trigonal GaZn5 (space group P-3m1, no. 164) / LDA / density of states within about 0.2 eV of the Fermi level 0.257 states/eV per atom
trigonal As2Ge2Te5 (space group P-3m1, no. 164), -2.25% uniaxial deformation along [11-20] / r2SCAN+rVV10 (remark: without LO-TO splitting) / highest zone-center phonon 198 cm⁻¹